DFT results

## monoclinic Hg3Zn4Te7 (Cm, monoclinic)
HSE06 results
Debye temperature from elastic constants: 184.4 K